{"formula": "H transport along the coincidence interface of Ir(111) with β-Si₃N₄(0001)", "case": "periodic interface cell with 25:3 surface cells, 30° between the lattices, Si₃N₄ strain 3.2% × 3.2%", "xc": "PBEsol", "remark": "the same calculation in r2SCAN missed its lab check; an idealized interface; some host atoms leave their sites in the lowest form", "energy of H in the interstitial position above its ground-state configuration there [eV]": 0.00}